DFT results

CsCl-type IrAl 1/2[1 -1 1](3 1 0) antiphase boundary
functional: r²SCAN
largest interstitial void radius (void center to nearest nucleus): 1.81 Å

the (11-24)[1-100] symmetric tilt grain boundary in hcp Ti
functional: r²SCAN
remark: r2SCAN puts another bulk phase lower; may depend on the cell's size; the boundary is a wide layer
largest interstitial void radius, measured to the nearest nucleus: 2.05 Å

[1-10]-axis Σ11 (332) symmetric tilt CSL boundary in Rh (fcc)
functional: r²SCAN
largest interstitial void radius, measured to the nearest nucleus: 2.16 Å

Σ9 (110) twist grain boundary in bcc W
functional: r²SCAN
largest interstitial void radius, measured to the nearest nucleus: 2.04 Å

(311) twin boundary in rutile SnO2
functional: r²SCAN
largest interstitial void radius, measured to the nearest nucleus: 2.08 Å

Σ29 (423)[11-2] symmetric tilt grain boundary in L12 Al3Sc
functional: r²SCAN
largest interstitial void radius, measured to the nearest nucleus: 2.39 Å

Σ31 (7-32)[11-2] symmetric tilt grain boundary in rock-salt TiN
functional: r²SCAN
largest interstitial void radius, measured to the nearest nucleus: 2.04 Å

Σ7 (21-30)[0001] symmetric tilt grain boundary in hcp Hf
functional: r²SCAN
remark: may depend on the cell's size
largest interstitial void radius, measured to the nearest nucleus: 2.26 Å

Σ3 (112) twin boundary in B20 CoSi
functional: r²SCAN
remark: r2SCAN probably overstates its magnetism
largest interstitial void radius, measured to the nearest nucleus: 1.85 Å

intrinsic stacking fault on (1 1 1) with displacement vector 1/6[1 1 -2] in fcc Al
functional: r²SCAN
largest interstitial void radius (void center to nearest nucleus): 2.00 Å

the Σ9 (771)/(-5-57)[1-10] asymmetric tilt grain boundary in fcc Ag
functional: r²SCAN
remark: a lower structure may exist
largest interstitial void radius, measured to the nearest nucleus: 2.25 Å

the Ni-rich antiphase boundary on (1 1 1) with displacement vector 1/2[1 -1 1] in CsCl-type NiAl
functional: r²SCAN
largest interstitial void radius (void center to nearest nucleus): 1.63 Å